Simulation summary

gaseous NF3, name: nitrogen trifluoride / binary-encounter-Bethe (BEB) theory on G0W0 levels//ωB97X-D3(BJ) (remark: not checked against measurements) / Maxwellian electron-impact ionization rate coefficient at Te = 2 eV 1e-17 m³/s / Maxwellian electron-impact ionization rate coefficient at Te = 3 eV 1.8e-16 m³/s / Maxwellian electron-impact ionization rate coefficient at Te = 5 eV 2.2e-15 m³/s / Maxwellian electron-impact ionization rate coefficient at Te = 10 eV 1.9e-14 m³/s
tantalum metal (space group Im-3m, #229), interstitial iron atom / r²SCAN / net Bader charge of iron -1.24 e / Fe magnetic moment 0 μ_B / relaxation volume 16.2 Å3 / closest Fe-Ta contact 2.18 Å
Ge(100)-(2×1), with one SH and one H on each dimer, and every SH on the same side of the row, band of the bend of SH bonded to Ge (mixed with the rock of CH3 bonded to Si; one mode per cell) at the reacting site after the step S-H* + SiMe3(NMe2) → S-SiMe3* + HNMe2, 1.3 nm² cell / r2SCAN+rVV10 (remark: the product may have lower forms) / weight of the assigned motion in the band 53 %
beta-silicon nitride, complex of silicon-site magnesium and an interstitial hydrogen atom, charge-state-specific ground-state geometry / r²SCAN (remark: the supercell may bias an open shell's anisotropy; not checked against measurements) / strain derivative of the formation energy in charge state 0 under tensile biaxial strain in the (001) plane -300 meV/% / rate of change of the formation energy with uniaxial-stress tensile strain along [100], q = 0, lowest value over orientations -158 meV/% / maximum ∂E_form/∂ε over orientations, uniaxial tension along [100] with lateral relaxation, charge state 0 -40 meV/%
γ-InSe in space group R3m with P on 2% of its Se sites, N(P) = 3.4×10²⁰ cm⁻³, bulk van der Waals crystal, ordered neutral dopants on the site next to 3 In in the layer's lower half along z, lattice fixed at undoped-host r2SCAN+rVV10 values, 3m site, without spin-orbit coupling / r2SCAN on r2SCAN+rVV10 geometries (remark: not checked against measurements; another form is close in energy, and other methods may prefer it) / E_VBM − EF (pristine host, rigid bands, equal hole concentration) 0.239 eV / N(EF) of the undoped host with rigid bands at the same hole concentration 2.4e+21 per eV per cm³
ordered GeSe0.25S0.75 (space group P-1, #2), interstitial lithium atom, alloy with ordered site occupancies / HSE (remark: a lower state may be missing; this method missed its lab check) / maximum stable charge state 1 e / lower end of the stable charge-state range 0.00 e
normal Si-O bond close to the Si(001)/SiO2 interface, 0.5 Å into the Si from interface 1, total charge 0, reaction: Si-O + H2O → Si-OH + H-O / r2SCAN+rVV10 + transition-state theory with a kT/h prefactor (remark: one path at one site in one model; not checked against measurements) / log10 of the forward rate constant (s⁻¹) from the ZPE-corrected barrier at 125 °C -5.0 / log10 of the forward rate constant (s⁻¹) from the ZPE-corrected barrier at 400 °C 2.5 / base-10 logarithm of the reverse rate constant (s⁻¹) including zero-point energy at 125 °C 4.2 / base-10 logarithm of the reverse rate constant (s⁻¹) including zero-point energy at 400 °C 8.0
tetragonal strontium titanium oxide (space group I4/mcm, #140), complex of strontium-site sodium and strontium-site sodium, charge -1, spin 1/2, about C1 symmetry, nucleus: Ti with 6 O at 1.84 to 2.09 Å, 2.07 Å from the atom with the most spin, mean of 2 alike / HSE (remark: this charge is never the stable one; some of the distortion may be the host's own) / p-projected spin magnetization within the atom's PAW sphere -0.003 electrons / d-projected spin magnetization within the atom's PAW sphere -0.025 electrons
initially bare GaN(10-10), after adsorbing 12.2 H per nm², 0.99 nm² cell / r2SCAN+rVV10 (remark: from a provisional projection) / average Ga-N back-bond ICOHP before surface modification (bonds that stay intact, surface Ga that receives 1 added H) -6.69 eV / mean ICOHP of the intact Ga–N back bonds after modification, for surface Ga bonded to 1 added H -5.24 eV
InGaZnO4:Sn (R3m) at a doping concentration of 4.9×10²⁰ cm⁻³ (4% of Zn replaced), gallium and zinc occupying different crystal layers, neutral dopant superlattice, r2SCAN cell parameters of the undoped host, SOC excluded / TASK on r2SCAN geometries (remark: the same calculation in HSE06 missed its lab check) / computed Eg(doped) − Eg(undoped), taken between host-like band edges -0.125 eV
the reaction Sc(Cp)* → Sc(cyclo[CCHCHCHCH])* + H* on Al/Sc-terminated Al3Sc(111) precovered with 6.9 Sc per nm², 1.16 nm² cell / optB88-vdW//rev-vdW-DF2 (remark: the same calculation in rev-vdW-DF2 missed its lab check on clean surfaces' barriers) / ETS(covered) − ETS(clean), both relative to the gas phase -1.52 eV
magnesia, complex of magnesium-site titanium and an interstitial hydrogen atom, q = +1, C3v / HSE06 at r2SCAN's lattice / bond length r(H–Ti) in the defect centre 1.540 Å
monoclinic ZrO2 (space group P21/c), Pd on Zr's site, net spin 1 μB at charge -1 and 0 μB at charge -2, in a metastable form at charge -2 / HISS (remark: a lower electronic state was found; such barriers missed their lab check, and real ones can be far lower) / ΔEb for electron capture, q = -1 (classical, from potential energy curves along the configuration coordinate) 0.42 eV / Marcus electron-capture barrier, q = -1 0.41 eV
rearranged form of fluorinated β-Ga2O3(010), with terminal F and bridging F, recoil ejection of O from the surface, kick 50° from the outward normal at a random open azimuth to the O atom, which has 3 O-Ga bonds to the surface and lies 1.75 Å below the highest atom, 1.37 nm² cell at 0 K, one trajectory after a recoil of 12.45 eV / r2SCAN molecular dynamics / maximum force opposing ejection of the O atom 4.36 eV/Å / upward displacement of the O atom at maximum force 0.84 Å / polar ejection angle θ as the O clears the surface 33 ° / lateral KE of the ejected O as it comes clear 0.25 eV / instantaneous kinetic energy of the substrate atoms as the O breaks clear 2.10 eV / displacement of the most displaced slab atom as the oxygen atom clears the surface 0.61 Å
Co migration along the Σ5 (210)[001] symmetric tilt grain boundary in fcc Rh / RPBE (remark: the same calculation in r2SCAN missed its lab check) / ΔE for moving the solute from its most stable bulk Rh site to the segregation site (negative = downhill) -0.21 eV
titanium disilicide (space group Cmcm, #63), titanium-site niobium / optB86b-vdW on r2SCAN geometries (remark: not checked against measurements) / solution energy of Nb relative to bulk Nb and bulk Ti 0.44 eV
Ga-site-doped GaP (F-43m) with 3.9×10²⁰ C atoms per cm³ (1.56% of that sublattice), periodic dopants in the neutral charge state, lattice vectors of the r2SCAN-relaxed undoped host, spin-orbit effects omitted / r²SCAN (remark: not checked against measurements; one dopant per cell can't show mixed charge states) / number of free carriers per dopant atom in the host bands 0.00
rupture of the Si–N bond of Si(NH2)(OH)2-NHSiH3 (a molecular model of silicon nitride) by the HF2⁻ anion together with the NH4⁺ cation in water, 1 M pre-complexed etchant, +3 explicit H2O, associative route / LC-ωPBE-D3(BJ)/SMD//B3LYP-D4 (remark: this method missed its lab check; probably overstates the barrier, as another protonated group would leave first; ωB97M-V's Si-N barriers are far below those from measured etch rates) / ΔG‡ at 25 °C (maximum rise in G from the reactants or any prior minimum) 45.6 kJ mol⁻¹ / log10(k_Eyring/s⁻¹) per bond at 25 °C with 1 mol/L pre-associated etchant 4.8
alpha-quartz germanium oxide, complex of germanium-site phosphorus and germanium-site yttrium, charge +1, spin 1/2, about C1 symmetry, nucleus: P with 4 O at 1.49 to 1.56 Å, part of the defect, 3.65 Å from the atom with the most spin / DD-PBE0 on HSE06 geometries (remark: a lower, rearranged state exists; the isotropic part lacks core polarization) / isotropic ³¹P hyperfine coupling constant -0.49 MHz / b(³¹P) (A∥ = a + 2b) 0.61 MHz
tungstic oxide (space group P2_1/c, #14), tungsten-site gold / r²SCAN / r_min(Au–O), charge state q = 0 1.92 Å / displacement of Au from the lattice site in charge state 0 0.74 Å / r_min(Au–O), charge state q = -1 1.96 Å / displacement of Au from the lattice site in charge state -1 0.19 Å / r_min(Au–O), charge state q = -3 1.96 Å / displacement of Au from the lattice site in charge state -3 0.32 Å
SrTiO3 in the cubic Pm-3m structure with 12.5% of the Ti atoms replaced by Sn (2.1×10²¹ cm⁻³), periodic dopants in the neutral charge state, lattice vectors of the r2SCAN-relaxed undoped host, spin-orbit effects omitted / r²SCAN (remark: not checked against measurements; forms that distort the whole host were lower) / EV(doped) − EV(undoped) with the host cores aligned -0.053 eV / Bloch spectral weight of the VB edge 100 % / Sn character at the top of the valence band 0.0 % / CBM energy of the doped crystal relative to the pristine CBM, after alignment at the host cores 0.064 eV / spectral weight retained by the conduction band edge 61 % / Sn contribution to the conduction band minimum 0.0 %
BH2* on Ir(111) bearing 2.5 pre-adsorbed N,N′-dimethylacetamidinate (Me-amd) ligands per nm², 1.61 nm² cell, Me-amd: N,N'-dimethylacetamidinate / optB88-vdW//rev-vdW-DF2 (remark: the same calculation in rev-vdW-DF2 missed its lab check on clean surfaces) / ΔE_form (ref. BH3(g) and H2(g)) -1.86 eV
4H-silicon carbide, complex of silicon-site beryllium and carbon-site sulfur, charge-state-specific ground-state geometry / r²SCAN (remark: not checked against measurements) / minimum principal component of the elastic dipole tensor for q = 0 (positive = expansive) 8.9 eV / middle principal value of the elastic dipole tensor Pij at q = 0 (positive = expands the crystal) 9.9 eV / largest principal value of the elastic dipole tensor in charge state 0 (positive for lattice expansion) 10.0 eV
c-boron nitride, complex of boron-site magnesium and boron-site silicon, charge +1, spin 1/2, about Cs symmetry, nucleus: Si with 4 N at 1.65 to 1.69 Å, part of the defect, 4.29 Å from the atom with the most spin / HSE / ∫(ρ↑ − ρ↓) dV over the atom's Voronoi cell 0.001 electrons / p-projected spin magnetization within the atom's PAW sphere 0.001 electrons / d-projected spin magnetization within the atom's PAW sphere 0.001 electrons